Computed values

Crystal & Symmetry & System & Functional & Remark & Result \\
\hline
In3TiSn2O6 & C2/m & - & r2SCAN meta-GGA & - & Sn–neighbour distance averaged over the 2 closest atoms 2.280 Å; Ti–neighbour distance averaged over the 2 closest atoms 1.977 Å \\
Mg2ZrIr3 & Cmmm & (010) surface, 13.4 Å film & r²SCAN+SOC & - & surface energy γ 2.27 J m-2 \\
K3RbLi4Te4 & I4mm & - & optB88-vdW & - & CBM effective mass 0.22 mₑ \\
K2Mg2AsBi & P4mm & Ca substituting for Mg, 1 in 8 & r²SCAN+rVV10 & - & substitutional energy -0.54 eV \\
AlGaInAs$_3$ & P3m1, no. 156 & - & HSE06 hybrid DFT & - & calculated min. direct gap 0.985 eV \\
Zn$_3$CdSe$_2$Te$_2$ & R3m, no. 160 & (11$\bar{2}$0) surface, 10.5 Å film & HISS & - & IP 6.20 eV \\
PdNb$_2$Si$_2$ & P4/mbm, no. 127 & - & OFR2 & - & density of states N(E) averaged over approximately E$_F$ ± 0.4 eV 0.562 states/eV per atom \\
Al$_2$Mg$_5$Ca & C2/m, no. 12 & - & r2SCAN meta-GGA & - & calculated band-gap energy 0.00 eV \\
Bi$_2$Ti & Fddd, no. 70 & (010) surface, 7.6 Å film & HISS & - & work function Φ 4.27 eV \\
CuZr$_4$Sc & P4/mmm, no. 123 & - & HSE06 hybrid DFT & doubtful: it includes the strain energy of another functional's geometry & E$_f$ -0.01 eV per atom \\
TlOsO$_3$ & R$\bar{3}$, no. 148 & (11$\bar{2}$0) surface, 8.2 Å film & HISS & - & calculated min. direct gap 0.305 eV \\
PtU$_2$C$_2$ & I4/mmm, no. 139 & B$_{\mathrm{i}}^{×}$, 25-atom cell, from the pure elements & DFT (PBEsol) & - & E$_{form}$ 1.39 eV \\
BiZnCu & - & Se$_{\mathrm{Bi}}$ in a sheet, 1 in 8 & r2SCAN meta-GGA & doubtful & density of states N(E) averaged over approximately E$_F$ ± 0.4 eV 0.239 states/eV per atom \\
CaCl2-type PtO$_2$ & - & - & SevenNet-0 (machine-learned potential) & - & V/N 11.3 A^3/atom \\
Co2NiAg & I4/mmm & - & TM & - & density of states N(E) averaged over approximately E$_F$ ± 0.4 eV 1.047 states/eV per atom; spin polarisation of the electronic states near the Fermi level -70.68 %; largest local spin magnetic moment μ$_{spin}$ 1.813 μ_B \\
Ga$_3$InSe$_3$S & R3m, no. 160 & Ga$_{\mathrm{Se}}^{×}$ (site 1 of 3), 32-atom cell & r²SCAN+D3(BJ) & doubtful & calculated widest band gap in the vicinity of the Fermi level 0.266 eV \\